DFT results

r2SCAN+rVV10 gives Cs2KInSb2 in Ibam a shortest In–Sb bond length of 2.93 Å, a shortest K–Sb bond length of 3.46 Å and a shortest Cs–Sb bond length of 3.80 Å.